| formula | space group | case | functional | remark | result |
|---|---|---|---|---|---|
| Si(100)-(2×1)-H phase with all dimers doubly occupied as H–Si–Si–H | - | band of the scissor of CH2 bonded to C and Si (one mode per cell) at the reacting site after the step Si-H* + Si(nPr)Cl3 → Si-Si(nPr)Cl2* + HCl, A_cell = 1.2 nm² | PBEsol | not checked against measurements; the product may have lower forms; rough, from few k-points | in-plane IR intensity per cell (x + y) 3.0 km/mol |
| underdense amorphous InGaZnO4 of density 4.75 g/cm³ | - | O atom (bonded to 1 In, 1 Ga and 2 Zn; 3.44 Å from the defect) at an O vacancy holding one H (charge +1; as H on metal; the missing O was bonded to 2 In and 1 Ga; nearest metals Ga at 1.9 Å, In at 2.4 Å, In at 2.9 Å, Zn at 3.3 Å and Zn at 4.0 Å) | LAK on r2SCAN geometries | such values missed their lab check; a learned potential made the glass | C_Q(¹⁷O) -1.66 MHz |
| pristine (0001) facet of β-phase Si3N4 | - | C atom (bonded to H and 2 C, and to N of the surface) of intact adsorbed pyridine, areal coverage of 0.67 per square nanometer | HSE06 ΔSCF on r2SCAN+rVV10 geometries | its lab check passed, but had no case like this; the surface is metastable, as it has a lower form | BE(C 1s) relative to E_vac of the surface prior to adsorption (single-line experimental calibration) 291.61 eV |
| TiSi2 | Cmcm | F trapped at a vacancy of Si, the lowest of the inequivalent Si sites, F next to 3 Ti and 3 Si, including the vacancy's formation, F taken from HF with release of H2, removed Si referred to the pure element | r2SCAN | not checked against measurements | solution energy E_sol excluding zero-point energy 1.49 eV; ZPE-corrected solution energy 1.43 eV |
| the gas-phase dissociative electron attachment e⁻ + SiMe2Br2 → SiMeBr2 + CH3⁻ | - | - | CCSD(T)//ωB97X-D3(BJ) | not checked against measurements | 0 K thermochemical threshold energy 3.85 eV |
| alpha-Ga2O3 | - | Sn-for-Ga substitution (Sn_Ga), charge state +1, free-carrier scattering neglected, defect concentration 1 × 10²⁰ cm⁻³ | HSE06 (partly with r2SCAN force constants) + T-matrix and Boltzmann transport | the same calculation in r2SCAN missed its lab check on dopants that give free carriers; the defect's scattering is probably a little low | defect contribution to the mean phonon scattering rate at 1.5 THz 0.28 ns⁻¹; defect contribution to the mean phonon scattering rate at 2 THz 1.0 ns⁻¹; defect contribution to the mean phonon scattering rate at 3 THz 8.8 ns⁻¹; defect contribution to the mean phonon scattering rate at 4 THz 35 ns⁻¹; defect contribution to the mean phonon scattering rate at 6 THz 24 ns⁻¹; defect contribution to the mean phonon scattering rate at 8 THz 59 ns⁻¹ |
| rupture of the B–O bond of B(OH)2-OSi(OH)3 (a molecular model of borosilicate glass) by the H2F3⁻ anion in water | - | plus 3 explicit H2O, etchant conc. 1 M, proceeding associatively | ωB97M-V/C-PCM//B3LYP-D4 | this method missed its lab check; the change with temperature is unreliable | log10 of the Eyring rate constant per bond (s⁻¹) at 80 °C and 1 M etchant 5.0 |
| tetragonal (P42/nmc) HfO2:Sr with Sr at a cation-site fraction of 3.12% and compensating V_O at an O-site fraction of 1.56% | - | in-plane lattice fixed to the polar phase's (001) plane at -3% biaxial strain, most stable orientation of this phase, one Hf31SrO63 special quasirandom structure | r2SCAN+rVV10 | the tetragonal cell is distorted, and is tetragonal only on average | cell volume normalised by the number of cation sites 32.50 Å³; average in-plane stress (positive = tensile, negative = compressive) -10.7 GPa |
| amorphous SiO2 with 4.1 OH per nm² | - | band of the symmetric C-H stretch of CH2 bonded to C and Si (one mode per cell) at the reacting site after the step O-H* + Si(nPr)(OMe)3 → O-Si(nPr)(OMe)2* + MeOH, 1.5 nm² cell | rev-vdW-DF2 | not checked against measurements; one small patch, and a learned potential made the glass; the product may have lower forms | IR band intensity per simulation cell (electric field along the surface normal) 0.0 km/mol |
| the gas-phase reaction Ta(NtBu)(OH)3 → Ta(NtBu)(OH)2 + OH | - | - | ωB97M-V//PBE0-D3(BJ) | not checked against measurements | bond dissociation enthalpy, ΔH_298 519.8 kJ mol⁻¹; ΔG (298 K, 1 bar) 463 kJ mol⁻¹; ΔG (500 K, 1 bar) 425 kJ mol⁻¹; ΔG (700 K, 1 bar) 388 kJ mol⁻¹ |
| amorphous In-Ga-Zn oxide (In:Ga:Zn = 1:1:2) | - | Zn atom (neighbours O at 1.93, 1.94 and 2.23 Å; nearest metal Zn at 2.61 Å; 1.74 Å from the defect) with the most spin in its sphere at an O vacancy (charge +1; the missing O was bonded to 1 In, 1 Ga and 2 Zn; nearest metals Zn at 1.7 Å, Zn at 2.0 Å, In at 2.3 Å, Ga at 2.9 Å and Ga at 3.7 Å) | LAK on r2SCAN geometries | a learned potential made the glass; this form is never the stable one in HSE06 | integrated s spin density within the atom's PAW sphere 0.083 electrons; α minus β p-electron population in the atom's PAW sphere 0.070 electrons; local d spin magnetization in the PAW sphere 0.000 electrons |
| cubic CdS | F-43m | Ru interstitial defect (Ru_i), Δμi = 0 for all elements, relative to the elemental phases | r2SCAN with HSE06 band edges | a lower state may be missing; not checked against measurements | ΔHf (EF = E_VBM + Eg/2) 2.96 eV; ground-state defect charge for EF − EV = Eg/2 1 e |